At the HSE06 level, Y2Ni3Cu (P63/mmc) (remark: doubtful: it includes the strain energy of another functional's geometry) shows an E$_{form}$ of -0.30 eV per atom.